4H-SiC, Mn on C's site, 4H polytype, quasi-cubic (k) C site, charge +1, 2 unpaired electrons, Mn relaxed off the site, like an interstitial beside a vacancy, no free-carrier scattering, 1e20 defects/cm³, averaged over directions by PBEsol (partly with r2SCAN force constants) + T-matrix and Boltzmann transport (remark: the same calculation in r2SCAN missed its lab check on dopants that give free carriers; the defect's scattering is probably a little low; leaves out scattering by the defect's spin or reorientation; from a small supercell, whose images affect the defect strongly) => lattice thermal conductivity at 200 K 235 W/(m K), lattice thermal conductivity at 400 K 105 W/(m K), lattice thermal conductivity at 600 K 73.1 W/(m K)